Computed values

## monoclinic ordered AgAuSe0.75S0.25 (Cm, #8)
optB86b-vdW results
remark: doubtful: it includes the strain energy of another functional's geometry
energy relative to the composition-weighted average of AgAuS and AgAuSe in their P21/m forms: 4.408 meV/atom

## monoclinic ordered AgAuSe0.25S0.75 (Cm, #8)
HSE06 results
remark: doubtful: the cell and its end members may not have kept one structure
energy relative to the composition-weighted average of AgAuS and AgAuSe in their P21/m forms: 2.499 meV/atom